Simulation summary

r2SCAN+rVV10 predicts that I4/mmm Hf3Te2(001)/P6_3/mmc SrCuAs(10-10) has a shortest interatomic distance across the interface of 2.48 Å and an interfacial dipole energy of 0.43 eV. r2SCAN+rVV10 with HSE06 band edges gives P-3m1 Sb2Te(0001) on an I4/mmm Ca2ZnN2(001) substrate (remark: this method failed a lab check: a barrier's change between two metals on one substrate) a φ_Bn of 1.23 eV and a φ_Bp of 0.37 eV. r2SCAN+rVV10 with HSE06 band edges gives P2_1/c As2S3(010) on P2_1/c XeF4(10-2) a VBM of As2S3 relative to XeF4 of 3.52 eV and a CBM of As2S3 relative to XeF4 of 1.58 eV. r2SCAN+rVV10 gives a bilayer of CaB2N2H10 (remark: this method failed a lab check: normal stiffness) a normal stiffness of 74.0 GPa/nm.